Simulation summary

| Formula | Symmetry | Case | Method | Result |
|---|---|---|---|---|
| HfFeNiSi2 | I-4m2 | -1.6% uniaxial strain parallel to [001] | r2SCAN meta-GGA | DOS near E_F (about ±0.2 eV) 0.513 states/eV per atom; E_strain 3.174 meV per atom; uniaxial stress (+ tensile, − compressive) -4.465 GPa |
| KAg2Cu3P2 | R-3m | - | WC | DOS near E_F (about ±0.2 eV) 0.100 states/eV per atom |